Simulation summary

According to DFT-PBEsol, Au1 Co1 Si2 (Pmn21, no. 31) (remark: doubtful: it includes the strain energy of another functional's geometry) has a formation energy from the elements of -0.22 eV per atom.
According to DFT-PBE, carbon on the nitrogen site (CN) in wurtzite indium(III) nitride (P63mc, no. 186) (site fraction 1/18) (remark: doubtful) has a total magnetization of the cell of 0.399 μ_B and a largest single-site spin moment (m_max) of 0.089 μ_B.
At the RPBE level, nickel monoxide (101) (P42/mmc, no. 131) (4.9 Å thick film) shows a work function Φ of 4.92 eV. As measured, NiO (NaCl type, Fm-3m) has a work function of 5.55 eV.
According to DFT-PBE, gallium on the silicon site (GaSi) (site 2 of 4) in ordered Sn0.2Si0.8 (C2/m, no. 12) (site fraction 1/24) has a length of lattice vector a of 6.959 angstrom, a lattice parameter b of 4.030 angstrom, a length of lattice vector c of 16.77 angstrom, a mean dopant–neighbour distance over the 4 closest atoms of 2.456 angstrom and a ΔV_atom/V_atom of 0.292 %.
At the MACE-MPA-0+D3(BJ) (machine-learned potential) level, germanium on the aluminum site (GeAl) (site 1 of 4) in Al4 S2 Se1 Te1 (P3m1, no. 156) (site fraction 1/16) shows a ΔE_sub of 0.97 eV.
At the DFT-PBEsol level, the (111) surface of Cs2GeI6 (Fm-3m) (19.6 Å film) shows a work function Φ of 5.48 eV.
At the DFT-PBEsol level, Pb substituting for Ga in InGaS3 (R3c) (1 in 8) (remark: doubtful) shows a ΔE_sub of 1.27 eV.
At the DFT-PBEsol level, Au1 Bi1 O3 (010) (Ama2, no. 40) (6.6 Å thick film) shows a ⟨dNN⟩ of 2.008 angstrom, a height difference between the highest and lowest nuclei in the film of 4.326 angstrom and a shortest interatomic distance of 1.942 angstrom.
According to HSE06@PBE, Cd2 S1 Se2 Zn1 (010) (Cm, no. 8) (4.2 Å thick film) has a theoretical band gap Eg of 2.98 eV.
At the DFT-PBE level, the (100) surface of RbMoRuAs2 (I-4m2) (3.9 Å film) shows a D(E) averaged from about 0.2 eV below to about 0.2 eV above EF of 1.000 states/eV per atom.
At the BLYP+D3(BJ) level, GaAl2P3 (Imm2) (remark: doubtful: it includes the strain energy of another functional's geometry) shows a formation energy from the elements of -0.67 eV per atom.
According to DFT (LDA), Bi substituting for W (next to 4 S and 2 Se) in W2S3Se (C2/m) (1 in 8) (remark: doubtful: it includes the strain energy of another functional's geometry) has a ΔE_sub of 6.24 eV.